DFT results

formula	symmetry	system	theory	remark	smallest-magnitude principal value of the ⁵⁹Co hyperfine tensor [MHz]	principal component of A(⁵⁹Co) with intermediate magnitude [MHz]	largest-magnitude principal value of the ⁵⁹Co hyperfine tensor [MHz]	core spin-polarization correction to the ⁵⁹Co isotropic hyperfine parameter a_iso [MHz]
hexagonal La2O3	P-3m1	Co on La's site, charge +3, spin 5/2, about Cs symmetry, nucleus: Co with 4 O at 1.79 to 1.83 Å, part of the defect and with the most spin	HSE06	transition-metal guests' couplings missed their lab check; a lower, rearranged state exists; the orbital term is left out, and may be large	-149	-150	-155	-162